First-principles data

formula & system & theory & remark & result \\
\hline
bare monoclinic HfO2(001) & surface Hf atom (bonded to 4 O, and to F of the adsorbate; 0.6 Å below the adsorbate-free surface's top heavy atom) beside reacted MoF6 (split into F4Mo (on Hf and O) and 2 × F (on Hf)), coverage 0.95 per nm² & PBEsol ΔSCF on r2SCAN+rVV10 geometries & its lab check passed, but had no case like this; the surface is metastable, as it has a lower form; its calibration, in a metal, may not carry over; other products may be lower; less sure for a transition metal in a compound & Hf 4f7/2 core ionization energy (relative to the vacuum level of the surface with no adsorbate, calibrated using one experimental peak) 21.87 eV \\
α-cristobalite SiO$_{2}$(101) surface with 4.9 single silanol groups per nm² & Hf atom (in C6H16HfN2O; bonded to O and 2 N, and to 2 O of the surface) of the adsorbed product of the step O-Hf(NEtMe)3* + O → O-HfO(NEtMe)2* + NEtMe (earlier: Hf(NEtMe)4 binds at O-H and loses NEtMe as HNEtMe), surface coverage 0.61 nm⁻² & HSE06 ΔSCF on r2SCAN+rVV10 geometries & its lab check passed, but had no case like this; its calibration, in a metal, may not carry over; the product may have lower forms; less sure for a transition metal in a compound & Hf 4f7/2 core ionization energy (relative to the vacuum level of the surface with no adsorbate, calibrated using one experimental peak) 21.36 eV \\
O-precovered Ru(0001) (0.25 ML, hcp sites, 2×2) & Hf atom (bonded to 4 N, and to O of the surface) of intact adsorbed Hf(NEtMe)4, surface coverage 0.57 nm⁻² & r2SCAN ΔSCF on r2SCAN+rVV10 geometries & its lab check passed, but had no case like this; its calibration, in a metal, may not carry over; less sure for a transition metal in a compound & Hf 4f7/2 binding energy (referenced to the Fermi level, calibrated to one measured line) 15.67 eV \\
clean (010) face of orthorhombic NiSi (Pnma, shortest axis b) & Hf atom (bonded to 4 I, and to 3 Si and 4 Ni of the surface) of intact adsorbed HfI4, surface coverage 0.89 nm⁻² & PBEsol ΔSCF on r2SCAN+rVV10 geometries & its lab check passed, but had no case like this; the thin slab distorts; the surface is metastable, as it has a lower form; partly dissociated, with a bond stretched by over 18%; its calibration, in a metal, may not carry over; at best metastable, as a reacted form is lower; less sure for a transition metal in a compound & Hf 4f7/2 binding energy (referenced to the Fermi level, calibrated to one measured line) 15.27 eV \\
hydroxyl-terminated alpha-Al$_{2}$O$_{3}$(1-102) with 4.1 terminal and 4.1 bridging OH groups per square nanometer & Hf atom (bonded to 4 Cl, and to 3 O of the surface) of intact adsorbed HfCl4, surface coverage 0.82 nm⁻² & HSE06 ΔSCF on r2SCAN+rVV10 geometries & its lab check passed, but had no case like this; its calibration, in a metal, may not carry over; a bond of the surface opens; less sure for a transition metal in a compound & Hf 4f7/2 core ionization energy (relative to the vacuum level of the surface with no adsorbate, calibrated using one experimental peak) 22.07 eV \\
non-crystalline Si$_{2}$N$_{2}$O with 1.7 NH$_{2}$, 3.4 OH and 3.4 NH terminations per nm² & Hf atom (bonded to 4 F, and to 2 N of the surface) of intact adsorbed HfF4, surface coverage 0.85 nm⁻² & PBEsol ΔSCF on r2SCAN+rVV10 geometries & its lab check passed, but had no case like this; one small patch, and a learned potential made the glass; the surface is metastable, as it has a lower form; its calibration, in a metal, may not carry over; less sure for a transition metal in a compound & Hf 4f7/2 core ionization energy (relative to the vacuum level of the surface with no adsorbate, calibrated using one experimental peak) 21.85 eV \\
clean (10-10)-oriented AlN surface & Hf atom (bonded to 4 N, and to 2 N of the surface) of intact adsorbed Hf(NMe2)4, surface coverage 0.59 nm⁻² & r2SCAN ΔSCF on r2SCAN+rVV10 geometries & its lab check passed, but had no case like this; partly dissociated, with a bond stretched by over 18%; its calibration, in a metal, may not carry over; less sure for a transition metal in a compound & Hf 4f7/2 core ionization energy (relative to the vacuum level of the surface with no adsorbate, calibrated using one experimental peak) 21.51 eV \\
bare Co(0001) surface & Hf atom (bonded to 4 F, and to 2 Co of the surface) of intact adsorbed HfF4, surface coverage 1.19 nm⁻² & r2SCAN ΔSCF on r2SCAN+rVV10 geometries & its lab check passed, but had no case like this; its calibration, in a metal, may not carry over; less sure for a transition metal in a compound & Hf 4f7/2 binding energy (referenced to the Fermi level, calibrated to one measured line) 16.37 eV \\
clean β-Ga$_{2}$O$_{3}$(010) slab & Hf atom (in Cl3Hf; bonded to 3 Cl, and to 3 O of the surface) of reacted HfCl4 (split into Cl3Hf (on Ga and O) and Cl (on Ga)), surface coverage 0.73 nm⁻² & r2SCAN ΔSCF on r2SCAN+rVV10 geometries & its lab check passed, but had no case like this; the surface is metastable, as it has a lower form; its calibration, in a metal, may not carry over; other products may be lower; less sure for a transition metal in a compound & Hf 4f7/2 core ionization energy (relative to the vacuum level of the surface with no adsorbate, calibrated using one experimental peak) 22.27 eV \\